First-principles data

Compound & Case & Functional & Remark & Result \\
\hline
reaction Ir(acac)3* → Ir(acac)2* + acac* on Ir(111) precovered with 3.7 NH per nm² & 1.61 nm² cell, acac: acetylacetonate & harmonic transition-state theory on RPBE//rev-vdW-DF2 & the search may have missed a lower arrangement of the layer; may be too fast, as any rise to the separated fragments isn't counted; the reactant is unbound in this method, so this means little & log10 of the forward rate constant in s⁻¹ at 200 °C -34.2; log10 of the forward rate constant in s⁻¹ at 300 °C -26.5; log10 of the forward rate constant in s⁻¹ at 400 °C -21.1 \\
Al(CH₃)Cl₂* fragmentation step giving AlCl₂* + CH₃* on an Mo(321) slab & - & harmonic transition-state theory on r2SCAN+rVV10//rev-vdW-DF2 & the same calculation in rev-vdW-DF2 missed its lab check on barriers & log10 of the forward rate constant in s⁻¹ at 200 °C 9.1; log10 of the forward rate constant in s⁻¹ at 300 °C 9.8; log10 of the forward rate constant in s⁻¹ at 400 °C 10.3; log10 of the site-normalized backward rate constant in s⁻¹ at unit coverages, 300 °C 4.2; log10 of the reaction probability per gas-surface collision at 300 °C 0.0 \\
dissociation of adsorbed AlHCl$_{2}$ into adsorbed AlHCl and Cl on Ni(111) & - & harmonic transition-state theory on RPBE//rev-vdW-DF2 & DFT didn't follow the whole path & log10 of the forward rate constant in s⁻¹ at 200 °C 11.8; log10 of the forward rate constant in s⁻¹ at 300 °C 11.9; log10 of the forward rate constant in s⁻¹ at 400 °C 12.0; log10 of the site-normalized backward rate constant in s⁻¹ at unit coverages, 300 °C 11.1; log10 of the reaction probability per gas-surface collision at 300 °C -0.1 \\
the reaction SiCl3* → SiCl2* + Cl* on Si-terminated Mo5Si3(110) & - & harmonic transition-state theory on optB88-vdW//rev-vdW-DF2 & the same calculation in rev-vdW-DF2 missed its lab check on barriers & log10 of the forward rate constant in s⁻¹ at 200 °C 9.5; log10 of the forward rate constant in s⁻¹ at 300 °C 10.1; log10 of the forward rate constant in s⁻¹ at 400 °C 10.5; log10 of the site-normalized backward rate constant in s⁻¹ at unit coverages, 300 °C 2.6 \\
the reaction BN* → B* + N* on Ru/Si-terminated CsCl-type RuSi(110) & - & harmonic transition-state theory on optB88-vdW//rev-vdW-DF2 & the same calculation in rev-vdW-DF2 missed its lab check on barriers; the surface itself rearranges; only an estimate, as no saddle converged & log10 of the forward rate constant in s⁻¹ at 200 °C -2.9; log10 of the forward rate constant in s⁻¹ at 300 °C -0.2; log10 of the forward rate constant in s⁻¹ at 400 °C 1.7; log10 of the site-normalized backward rate constant in s⁻¹ at unit coverages, 300 °C 9.9 \\
dissociation of adsorbed CH$_{2}$CHCCH$_{2}$O into adsorbed CHCHCCH$_{2}$O and H on Ru(10-11) & - & harmonic transition-state theory on RPBE//rev-vdW-DF2 & - & log10 of the forward rate constant in s⁻¹ at 200 °C 10.9; log10 of the forward rate constant in s⁻¹ at 300 °C 11.3; log10 of the forward rate constant in s⁻¹ at 400 °C 11.7; log10 of the site-normalized backward rate constant in s⁻¹ at unit coverages, 300 °C 8.5 \\
the reaction CH3C(CH2)(CH3)NH2* → CH3C(CH2)CH3* + NH2* on Cu(111) & - & harmonic transition-state theory on rev-vdW-DF2 & this method missed its lab check on barriers & log10 of the forward rate constant in s⁻¹ at 200 °C 3.3; log10 of the forward rate constant in s⁻¹ at 300 °C 5.3; log10 of the forward rate constant in s⁻¹ at 400 °C 6.7; log10 of the site-normalized backward rate constant in s⁻¹ at unit coverages, 300 °C 3.9 \\
the reaction Ti(NH3)F* → Ti(NH3)* + F* on N/Ti-terminated TiN(100) & - & harmonic transition-state theory on rev-vdW-DF2 & this method missed its lab check on barriers & log10 of the forward rate constant in s⁻¹ at 200 °C 1.0; log10 of the forward rate constant in s⁻¹ at 300 °C 3.2; log10 of the forward rate constant in s⁻¹ at 400 °C 4.8 \\
RhCl(PF₃)₂* → Rh(PF₃)₂* + Cl* on Rh(111) precovered with 10.2 Si/nm² & slab area 1.57 × 10⁻¹⁴ cm² per cell & harmonic transition-state theory on rev-vdW-DF2 & this method missed its lab check on clean surfaces' barriers; an adsorbed state may be short-lived; it may split as it lands; no saddle, as the path falls straight to the products; may be too fast, as any rise to the separated fragments isn't counted & log10 of the forward rate constant in s⁻¹ at 200 °C 10.0; log10 of the forward rate constant in s⁻¹ at 300 °C 10.4; log10 of the forward rate constant in s⁻¹ at 400 °C 10.7 \\
CH$_{2}$C* dissociation to CH$_{2}$* + C* on δ-Ni$_{2}$Si(100) (Ni termination, b < a < c setting) & - & harmonic transition-state theory on rev-vdW-DF2 & this method missed its lab check on barriers & log10 of the forward rate constant in s⁻¹ at 200 °C -4.1; log10 of the forward rate constant in s⁻¹ at 300 °C -1.2; log10 of the forward rate constant in s⁻¹ at 400 °C 0.9; log10 of the site-normalized backward rate constant in s⁻¹ at unit coverages, 300 °C 8.6 \\
decomposition of SiH$_{3}$F* into SiH$_{3}$* and F* over Si/Ti-terminated TiSi$_{2}$(131) in the C54 phase (lattice constants ordered a < b < c) & - & harmonic transition-state theory on rev-vdW-DF2 & this method missed its lab check on barriers & log10 of the forward rate constant in s⁻¹ at 200 °C 10.4; log10 of the forward rate constant in s⁻¹ at 300 °C 10.8; log10 of the forward rate constant in s⁻¹ at 400 °C 11.1; log10 of the site-normalized backward rate constant in s⁻¹ at unit coverages, 300 °C 1.4; log10 of the reaction probability per gas-surface collision at 300 °C 0.0 \\
the reaction Al(CH3)Cl* → Al(CH3)* + Cl* on Al-terminated Al3Ti(110) & - & harmonic transition-state theory on RPBE//rev-vdW-DF2 & - & log10 of the forward rate constant in s⁻¹ at 200 °C 10.6; log10 of the forward rate constant in s⁻¹ at 300 °C 10.9; log10 of the forward rate constant in s⁻¹ at 400 °C 11.2; log10 of the site-normalized backward rate constant in s⁻¹ at unit coverages, 300 °C 12.1 \\
surface reaction Mo(HF)(NH)(ads) → Mo(NH)(ads) + HF(ads) on Mo/N-terminated β-Mo$_{2}$N(001) & - & harmonic transition-state theory on optB88-vdW//rev-vdW-DF2 & the same calculation in rev-vdW-DF2 missed its lab check on barriers & log10 of the forward rate constant in s⁻¹ at 200 °C 8.9; log10 of the forward rate constant in s⁻¹ at 300 °C 9.6; log10 of the forward rate constant in s⁻¹ at 400 °C 10.1 \\
dissociation of adsorbed OOH into adsorbed OH and O on W(110) & - & harmonic transition-state theory on optB88-vdW//rev-vdW-DF2 & the same calculation in rev-vdW-DF2 missed its lab check on barriers; the saddle is mainly another motion than the bond's breaking & log10 of the forward rate constant in s⁻¹ at 200 °C 12.2; log10 of the forward rate constant in s⁻¹ at 300 °C 12.2; log10 of the forward rate constant in s⁻¹ at 400 °C 12.2; log10 of the site-normalized backward rate constant in s⁻¹ at unit coverages, 300 °C -34.2 \\
H loss from cyclic CH(SiH)CHCHCHCH* to cyclic CH(Si)CHCHCHCH* and adsorbed H on Si-terminated Mo$_{3}$Si(110) & - & harmonic transition-state theory on r2SCAN+rVV10//rev-vdW-DF2 & the same calculation in rev-vdW-DF2 missed its lab check on barriers & log10 of the forward rate constant in s⁻¹ at 200 °C 10.8; log10 of the forward rate constant in s⁻¹ at 300 °C 11.2; log10 of the forward rate constant in s⁻¹ at 400 °C 11.6 \\
reaction cyclo[CH2CH2CH2CH2CH]* → cyclo[CH2CH2CH2CHCH]* + H* on Si-terminated hexagonal MoSi2(10-11) & - & harmonic transition-state theory on optB88-vdW//rev-vdW-DF2 & the same calculation in rev-vdW-DF2 missed its lab check on barriers & log10 of the forward rate constant in s⁻¹ at 200 °C -1.0; log10 of the forward rate constant in s⁻¹ at 300 °C 1.4; log10 of the forward rate constant in s⁻¹ at 400 °C 3.0; log10 of the site-normalized backward rate constant in s⁻¹ at unit coverages, 300 °C -0.5 \\